Simulation summary

formula & symmetry & case & method & remark & result \\
\hline
L12 TaRh3 & - & Sn_Ta, site fraction 1/8 & WC & doubtful: it includes the strain energy of another functional's geometry & substitutional energy 1.3 eV \\
RbCuFCl2 & I4/mcm, No. 140 & - & r²SCAN & - & mean atomic volume 22 Å³/atom \\
K2CrOF5 & C2/c & neutral He interstitial, 36-atom cell & r²SCAN & - & computed widest DOS gap near the Fermi level E_F 1.691 eV; computed energy gap between occupied and unoccupied states 1.691 eV \\
(010) ordered Zr0.5Ti0.5GeO4 surface & Cmm2, No. 35 & 9.8 Å thick film & LDA & - & electron affinity 6.2 eV \\